Calculated properties

At the r2SCAN level, Al₄CoGe₂Y₂ in I4/mmm shows a modulus of rigidity (G) of 73 GPa and a Young's modulus of 176 GPa.